Task: estimate the PBE0-D3(BJ)//ωB97X-D3(BJ) result for the gas-phase ion-pair formation e⁻ + SiMe3(NMe2) → SiMe3⁺ + NMe2⁻ + e⁻ (remark: not checked against measurements).
Answer: reaction threshold energy from thermochemistry at 0 K 9.67 eV

Task: estimate the ωB97M-V//ωB97X-D3(BJ) result for the gas-phase ion-pair formation e⁻ + HfCp2Me2 → HfCp2Me⁺ + CH3⁻ + e⁻ (remark: not checked against measurements).
Answer: reaction threshold energy from thermochemistry at 0 K 8.45 eV

Task: estimate the r2SCAN-D4//ωB97X-D3(BJ) result for the gas-phase dissociative electron attachment e⁻ + GeCpCl3 → GeCpCl2 + Cl⁻ (remark: not checked against measurements).
Answer: reaction threshold energy from thermochemistry at 0 K 0.25 eV

Task: estimate the ωB97M-V//ωB97X-D3(BJ) result for electron attachment to an isolated Ge(OH)$_{3}$ molecule with dissociation into neutral Ge(OH)$_{2}$ and the OH⁻ anion (remark: not checked against measurements).
Answer: reaction threshold energy from thermochemistry at 0 K 0.29 eV

Task: estimate the B2GP-PLYP-D3(BJ)//ωB97X-D3(BJ) result for the formation of the WF$_{4}$⁺/S⁻ ion pair in electron collisions with free WSF$_{4}$ molecules (remark: not checked against measurements).
Answer: reaction threshold energy from thermochemistry at 0 K 12.09 eV

Q: What does r2SCAN-D4//ωB97X-D3(BJ) give for the gas-phase electron-impact dissociative ionization e + InOBr → InBr⁺ + O + 2e (remark: not checked against measurements)?
A: The reaction threshold energy from thermochemistry at 0 K is 11.58 eV.

Q: What does CCSD(T)//ωB97X-D3(BJ) give for the gas-phase dissociative electron attachment e⁻ + SiMe3(OH) → SiMe2(OH) + CH3⁻ (remark: not checked against measurements)?
A: The reaction threshold energy from thermochemistry at 0 K is 3.93 eV.

Task: estimate the B2GP-PLYP-D3(BJ)//ωB97X-D3(BJ) result for the loss of I⁻ from YI$_{2}$ on gas-phase electron attachment to leave neutral YI (remark: not checked against measurements).
Answer: reaction threshold energy from thermochemistry at 0 K 0.80 eV

Q: What does r2SCAN-D4//ωB97X-D3(BJ) give for the process ICl(g) + e⁻ → I⁺(g) + Cl(g) + 2e⁻ (remark: not checked against measurements)?
A: The reaction threshold energy from thermochemistry at 0 K is 12.49 eV.

Q: What does PBE0-D3(BJ)//ωB97X-D3(BJ) give for the gas-phase dissociative ionization e⁻ + ZrCl2(NMe2)2 → ZrCl(NMe2)2⁺ + Cl + 2 e⁻ (remark: not checked against measurements)?
A: The reaction threshold energy from thermochemistry at 0 K is 11.06 eV.

Task: estimate the r2SCAN-D4//ωB97X-D3(BJ) result for the gas-phase reaction e + HCO → CO + H⁺ + 2e (remark: not checked against measurements).
Answer: reaction threshold energy from thermochemistry at 0 K 14.55 eV

Task: estimate the r2SCAN-D4//ωB97X-D3(BJ) result for the gas-phase dissociative ionization e⁻ + Ir(thd)(CO) → Ir(thd) + CO⁺ + 2 e⁻ (thd: 2,2,6,6-tetramethyl-3,5-heptanedionato) (remark: not checked against measurements).
Answer: reaction threshold energy from thermochemistry at 0 K 17.28 eV

Q: What does ωB97M-V//ωB97X-D3(BJ) give for the gas-phase ion-pair formation e⁻ + BMeI2 → BI2⁺ + CH3⁻ + e⁻ (remark: not checked against measurements)?
A: The reaction threshold energy from thermochemistry at 0 K is 11.17 eV.

Task: estimate the r2SCAN-D4//ωB97X-D3(BJ) result for electron ionization of gaseous CH$_{2}$SiH$_{3}$ with neutral loss of SiH$_{3}$ to leave CH$_{2}$⁺ and 2 free electrons (parent molecule: silylmethyl radical) (remark: not checked against measurements).
Answer: reaction threshold energy from thermochemistry at 0 K 14.57 eV

Task: estimate the PBE0-D3(BJ)//ωB97X-D3(BJ) result for the gas-phase ion-pair formation e⁻ + BuPO3H2 → CH3CH2CH2CH2PO2OH⁺ (rearranged) + H⁻ + e⁻ (parent molecule: butylphosphonic acid) (remark: not checked against measurements).
Answer: reaction threshold energy from thermochemistry at 0 K 11.60 eV

Task: estimate the B2GP-PLYP-D3(BJ)//ωB97X-D3(BJ) result for the gas-phase dissociative ionization e⁻ + SiCl2(OMe) → SiCl(OMe) + Cl⁺ + 2 e⁻ (remark: not checked against measurements).
Answer: reaction threshold energy from thermochemistry at 0 K 15.57 eV